First-principles data

Compound & Case & Theory & Remark & Result \\
\hline
amorphous SiO2 with 4.1 OH per nm² & C atom (in a molecule with no bond to the surface; bonded to 3 F and C) of intact adsorbed CF3COOH, coverage 0.69 per nm² & HSE06 ΔSCF on r²SCAN+rVV10 geometries & its lab check passed, but had no case like this; one small patch, and a learned potential made the glass; the surface is metastable, as it has a lower form & C 1s binding energy (referenced to the vacuum level of the adsorbate-free surface, calibrated to one measured line) 298.52 eV \\
pristine Ir(111) & C atom (bonded to H and 2 C, and to Ir of the surface; C-C 1.44 to 1.45 Å, C-surface Ir 2.34 Å) of intact adsorbed CoCp2, coverage 0.98 per nm² & RPBE ΔSCF on r²SCAN+rVV10 geometries & its lab check passed, but had no case like this; partly dissociated, with a bond stretched by over 18% & C 1s core-level binding energy (CLBE, Fermi-level reference, aligned to one measured peak) 284.25 eV \\
Ru(0001) slab with an ordered (2×2) overlayer of O adatoms in threefold hcp positions (¼ monolayer) & C atom (bonded to O, and to Ru of the surface) of intact adsorbed CO, coverage 0.99 per nm² & PBEsol ΔSCF on r²SCAN+rVV10 geometries & - & C 1s core-level binding energy (CLBE, Fermi-level reference, aligned to one measured peak) 285.64 eV \\
pristine Rh(111) & C atom (bonded to 3 H and N; one of 3 alike) of intact adsorbed NMe3, coverage 1.01 per nm² & PBEsol ΔSCF on r²SCAN+rVV10 geometries & its lab check passed, but had no case like this & C 1s core-level binding energy (CLBE, Fermi-level reference, aligned to one measured peak) 285.34 eV \\
pristine W(110) & C atom (in C2H5; bonded to 2 H and C, and to 3 W of the surface) of reacted ZnEt2 (split into C2H5Zn (on W) and C2H5 (on W)), coverage 0.88 per nm² & PBEsol ΔSCF on r²SCAN+rVV10 geometries & its lab check passed, but had no case like this; other products may be lower & C 1s core-level binding energy (CLBE, Fermi-level reference, aligned to one measured peak) 284.94 eV \\
p(2×1)-O/Mo(110) (0.5 ML, threefold hollow) & C atom (bonded to 3 H and Ga, and to Mo of the surface) of intact adsorbed GaMe3, coverage 0.89 per nm² & RPBE ΔSCF on r²SCAN+rVV10 geometries & its lab check passed, but had no case like this; at best metastable, as a reacted form is lower & C 1s core-level binding energy (CLBE, Fermi-level reference, aligned to one measured peak) 283.39 eV \\
bare α-Al2O3(0001) & C atom (in C2H5Zn; bonded to 3 H and C) of reacted ZnEt2 (split into C2H5Zn (on O) and C2H5 (on Al)), coverage 0.73 per nm² & PBEsol ΔSCF on r²SCAN+rVV10 geometries & its lab check passed, but had no case like this; other products may be lower & C 1s binding energy (referenced to the vacuum level of the adsorbate-free surface, calibrated to one measured line) 290.58 eV \\
bare GaN (10-10) substrate & C atom (in C2H6ClSi; bonded to 3 H and Si; one of 2 alike) of reacted SiMe3Cl (split into C2H6ClSi (on Ga and N) and CH3 (on Ga)), coverage 1.01 per nm² & r²SCAN ΔSCF on r²SCAN+rVV10 geometries & its lab check passed, but had no case like this; other products may be lower & C 1s binding energy (referenced to the vacuum level of the adsorbate-free surface, calibrated to one measured line) 289.36 eV \\
bare TiN (100) substrate & C atom (in C3H5O2; bonded to 3 H and C) of reacted EtCOOH (split into C3H5O2 (on Ti) and H (on Ti)), coverage 0.86 per nm² & PBEsol ΔSCF on r²SCAN+rVV10 geometries & its lab check passed, but had no case like this; other products may be lower; the hole is probably overscreened in this small cell; a charge-transfer final state, so the main line may lie higher & C 1s core-level binding energy (CLBE, Fermi-level reference, aligned to one measured peak) 286.06 eV \\
bare, unpassivated (-111) surface of the monoclinic polymorph of HfO2 & C atom (bonded to 2 H, O and C) of intact adsorbed EtOH, coverage 0.76 per nm² & r²SCAN ΔSCF on r²SCAN+rVV10 geometries & its lab check passed, but had no case like this & C 1s binding energy (referenced to the vacuum level of the adsorbate-free surface, calibrated to one measured line) 291.89 eV \\
Si(100)-(2×1), with one F on each dimer atom & C atom (in C5H5N; bonded to H, C and N) of reacted pyridine (inserted into a surface Si-Si bond), coverage 0.85 per nm² & r²SCAN ΔSCF on r²SCAN+rVV10 geometries & other products may be lower & C 1s binding energy (referenced to the vacuum level of the adsorbate-free surface, calibrated to one measured line) 290.94 eV \\
bare β-Si3N4(0001) & C atom (bonded to H, 2 C and Ru; one of 8 alike) of intact adsorbed RuCp2, coverage 0.67 per nm² & PBEsol ΔSCF on r²SCAN+rVV10 geometries & its lab check passed, but had no case like this; the surface is metastable, as it has a lower form; partly dissociated, with a bond stretched by over 18% & C 1s binding energy (referenced to the vacuum level of the adsorbate-free surface, calibrated to one measured line) 291.45 eV \\